Computed values

Q: What does PET-MAD-S 1.6 (machine-learned potential) give for ordered CdS0.75Te0.25 (space group Cm)?
A: The bulk modulus is 52 GPa.

Q: What does PET-MAD-S 1.6 (machine-learned potential) give for AgLa2P4Pd3 (space group P-4m2)?
A: The bulk modulus is 107 GPa.

Q: What does PBEsol give for Ag3NaS2Se2Zr (space group Cmm2)?
A: The bulk modulus is 37 GPa.

Task: estimate the PBEsol result for Fe2IrZr3 (space group P4/mmm).
Answer: bulk modulus 175 GPa